DFT results

Within PBEsol, the polar o-phase of Hf0.5Zr0.5O2 (Pca2₁) ((101) film at -2% biaxial strain, one quasi-random Hf16Zr16O64 cell, single domain, axis 1 the long one and 3 along the polarization as counted from fluorite) (remark: not checked against measurements) is found to have a piezoelectric modulus d33,f of a laterally clamped film along the surface normal of -5.54 pm/V.
Within r2SCAN+rVV10, Mg-Ta co-doped wurtzite AlN with 25% Mg and 12.5% Ta on the cation sites ((0001) film at -3% biaxial strain, one quasi-random Al30Mg12Ta6N48 cell, single domain) (remark: this method missed its lab check) is found to have a piezoelectric modulus d33,f of a laterally clamped film along the surface normal of 4.02 pm/V.
w-GaN:Y with Y at 33.3% of cation sites ((0001) film at 0% biaxial strain, one quasi-random Ga32Y16N48 cell, single domain) was studied in PBEsol (remark: the same calculation in r2SCAN+rVV10 missed its lab check), where its piezoelectric modulus d33,f of a laterally clamped film along the surface normal equals 9.48 pm/V.
Within r2SCAN, vacancy-compensated La-doped Pca2₁ ZrO2, La on 6.25% of cation sites and vacancies on 1.56% of O sites ((001) film at -2% biaxial strain, one quasi-random Zr30La2O63 cell, single domain, axis 1 the long one and 3 along the polarization as counted from fluorite) (remark: not checked against measurements; functionals disagree widely) is found to have a piezoelectric modulus d33,f of a laterally clamped film along the surface normal of -2.28 pm/V.
Within PBEsol, polar o-HfO2 with 6.25% of the cations replaced by Ti ((111) film at -2% biaxial strain, one quasi-random Hf30Ti2O64 cell, single domain, axis 1 the long one and 3 along the polarization as counted from fluorite) (remark: not checked against measurements) is found to have a piezoelectric modulus d33,f of a laterally clamped film along the surface normal of -1.94 pm/V.
wurtzite AlN with Lu on 33.3% of the cation sites ((0001) film at +1% biaxial strain, one quasi-random Al32Lu16N48 cell, single domain) was studied in PBEsol (remark: the same calculation in r2SCAN+rVV10 missed its lab check), where its piezoelectric modulus d33,f of a laterally clamped film along the surface normal equals 13.38 pm/V.
Within r2SCAN, vacancy-compensated Mn-doped Pca2₁ HfO2, Mn on 9.38% of cation sites and vacancies on 4.69% of O sites (stress-free, one quasi-random Hf29Mn3O61 cell, single domain, axis 1 the long one and 3 along the polarization as counted from fluorite) (remark: not checked against measurements; the polar phase is strongly distorted) is found to have an effective thin-film piezoelectric constant d33,f, clamped in plane, along c of 2.05 pm/V.
polar o-ZrO2 with 6.25% of the cations replaced by Si ((111) film at -1% biaxial strain, one quasi-random Zr30Si2O64 cell, single domain, axis 1 the long one and 3 along the polarization as counted from fluorite) was studied in r2SCAN (remark: not checked against measurements; the polar phase is strongly distorted), where its piezoelectric modulus d33,f of a laterally clamped film along the surface normal equals -8.17 pm/V.
w-Al0.75Sc0.25N:B with B at 8.33% of cation sites ((0001) film at 0% biaxial strain, one quasi-random Al32Sc12B4N48 cell, single domain) was studied in LDA (remark: the same calculation in r2SCAN+rVV10 missed its lab check), where its piezoelectric modulus d33,f of a laterally clamped film along the surface normal equals 11.30 pm/V.
Within HSE06, polar orthorhombic (space group No. 29) Hf0.5Zr0.5O2 co-substituted with Al (6.25% of cation sites) and Sc (6.25% of cation sites) plus compensating O-site vacancies (3.12% of O sites) (stress-free, one quasi-random Hf14Zr14Al2Sc2O62 cell, single domain, axis 1 the long one and 3 along the polarization as counted from fluorite) (remark: not checked against measurements; a more distorted form of the stress-free polar phase is lower) is found to have an effective thin-film piezoelectric constant d33,f, clamped in plane, along c of -6.59 pm/V.
N-substituted o-ZrO2 (Pca2₁, polar) with N on 3.12% of anion sites and compensating vacancies on 1.56% of O sites ((111) film at 0% biaxial strain, Zr32O61N2 cell, single domain, axis 1 the long one and 3 along the polarization as counted from fluorite) was studied in r2SCAN (remark: not checked against measurements), where its piezoelectric modulus d33,f of a laterally clamped film along the surface normal equals -1.98 pm/V.
wurtzite Al0.67Sc0.33N with Y on 16.7% of the cation sites ((0001) film at -2% biaxial strain, one quasi-random Al24Sc16Y8N48 cell, single domain) was studied in r2SCAN+rVV10 (remark: this method missed its lab check), where its piezoelectric modulus d33,f of a laterally clamped film along the surface normal equals 11.65 pm/V.